DD-RSH-CAM predicts that Rh_Sn in α-OSn (remark: an unsure finite-size correction; this method missed its lab check on levels) has a zero-phonon line for electron capture in charge state 0 of 0.35 eV.
r²SCAN with HSE06 band edges gives Ti_i in ceria (CeO2) (remark: a lower state may be missing) a zero-phonon line for hole capture in charge state +2 of 1.97 eV, a Franck-Condon shift d_FC for capture of a hole by a center of charge +2 of 0.57 eV, a ⟨ħω⟩ (h⁺ capture, initial q = +2) of 45 meV, a lower limit on the Huang–Rhys factor for hole capture by a center of charge +2 of 12.7, a classical hole capture barrier (q = +2) of 0.85 eV and a full width at half maximum of the emission band at 300 K for hole capture at charge +2 of 0.45 eV.
DD-RSH-CAM gives N_O in m-O2Zr (4e Wyckoff site with mixed coordination by zirconium (3) and oxygen (1), ⟨d⟩ = 2.21 Å over all neighbours) (remark: a charge may not be stable; this method missed its lab check on levels) a zero-phonon line for electron capture in charge state 0 of 3.49 eV, a Franck–Condon shift for electron capture at charge 0 of 1.23 eV, a mean phonon energy E_ph for capture of an electron by the 0 charge state of 56 meV, a lower bound on the Huang–Rhys factor S for electron capture in charge state 0 of 22.1, a classical electron capture barrier for charge state 0 of 1.04 eV and an E_em (radiative e⁻ capture, initial charge 0) of 2.26 eV.
DD-RSH-CAM predicts that Li_Al in α-Al2O3 (space group R-3c) has a zero-phonon line for electron capture in charge state -1 of 7.08 eV, a Franck–Condon shift for electron capture at charge -1 of 1.68 eV, a mean phonon energy E_ph for capture of an electron by the -1 charge state of 76 meV, a lower bound on the Huang–Rhys factor S for electron capture in charge state -1 of 22.0, a classical electron capture barrier for charge state -1 of 4.35 eV and an E_em (radiative e⁻ capture, initial charge -1) of 5.40 eV.
r²SCAN+rVV10 with HSE06 band edges predicts that P_W in 2H-Se2W (remark: a less sure level; this method missed its lab check on levels) has a zero-phonon line for electron capture in charge state 0 of 0.97 eV, a Franck–Condon shift for electron capture at charge 0 of 0.04 eV and a 300 K emission peak width (FWHM) for capture of a CBM electron by the 0 charge state of 0.11 eV.
HSE06 predicts that Ta_Ga in GaN has a zero-phonon line for hole capture in charge state +1 of 3.00 eV, a Franck-Condon shift d_FC for capture of a hole by a center of charge +1 of 0.64 eV, a ⟨ħω⟩ (h⁺ capture, initial q = +1) of 84 meV, a lower limit on the Huang–Rhys factor for hole capture by a center of charge +1 of 7.6, a classical hole capture barrier (q = +1) of 2.18 eV and a PL peak position for radiative hole capture by the +1 charge state of 2.36 eV.
r²SCAN+rVV10 with HSE06 band edges gives Fe_In in ordered In0.75Al0.25As (space group P-43m) (atomically ordered alloy) (remark: this method missed its lab check on levels) a zero-phonon line for hole capture in charge state -1 of 0.80 eV, a Franck-Condon shift d_FC for capture of a hole by a center of charge -1 of 0.07 eV and a full width at half maximum of the emission band at 300 K for hole capture at charge -1 of 0.14 eV.
DD-RSH-CAM gives Ga_Ge in tetragonal GeO2 (remark: a lower state may be missing; this method missed its lab check on levels) a zero-phonon line for electron capture in charge state 0 of 3.80 eV, a Franck–Condon shift for electron capture at charge 0 of 1.56 eV, a mean phonon energy E_ph for capture of an electron by the 0 charge state of 59 meV, a lower bound on the Huang–Rhys factor S for electron capture in charge state 0 of 26.3, a classical electron capture barrier for charge state 0 of 0.81 eV and an E_em (radiative e⁻ capture, initial charge 0) of 2.24 eV.
r²SCAN with HSE06 band edges predicts that Cr on Ta's site in Ta3N5 (space group Cmcm) (on the 8f site with 6 N neighbours at a mean 2.09 Å) (remark: a charge may not be stable; this method missed its lab check on levels) has a zero-phonon line for electron capture in charge state 0 of 1.28 eV, a Franck–Condon shift for electron capture at charge 0 of 0.80 eV, a mean phonon energy E_ph for capture of an electron by the 0 charge state of 68 meV, a lower bound on the Huang–Rhys factor S for electron capture in charge state 0 of 11.7 and a classical electron capture barrier for charge state 0 of 0.07 eV.
r²SCAN with HSE06 band edges predicts that Sb_Ti in tetragonal O3PbTi (space group P4mm) (remark: this method missed its lab check on levels) has a zero-phonon line for hole capture in charge state -1 of 2.08 eV, a Franck-Condon shift d_FC for capture of a hole by a center of charge -1 of 0.95 eV, a ⟨ħω⟩ (h⁺ capture, initial q = -1) of 69 meV, a lower limit on the Huang–Rhys factor for hole capture by a center of charge -1 of 13.9, a classical hole capture barrier (q = -1) of 0.34 eV and a full width at half maximum of the emission band at 300 K for hole capture at charge -1 of 0.65 eV.
HSE06 gives Na_Si in sinoite (N2OSi2) a zero-phonon line for electron capture in charge state -2 of 3.62 eV, a Franck–Condon shift for electron capture at charge -2 of 1.62 eV, an E_em (radiative e⁻ capture, initial charge -2) of 2.00 eV and a 300 K emission peak width (FWHM) for capture of a CBM electron by the -2 charge state of 0.88 eV.
HSE06 predicts that C_Ga in ordered Ga0.125Al0.875N (space group Cm) (atomically ordered alloy) (remark: a charge may not be stable; this method missed its lab check on levels) has a zero-phonon line for hole capture in charge state 0 of 3.87 eV, a Franck-Condon shift d_FC for capture of a hole by a center of charge 0 of 1.46 eV, a ⟨ħω⟩ (h⁺ capture, initial q = 0) of 74 meV, a lower limit on the Huang–Rhys factor for hole capture by a center of charge 0 of 19.7, a classical hole capture barrier (q = 0) of 0.99 eV and a PL peak position for radiative hole capture by the 0 charge state of 2.41 eV.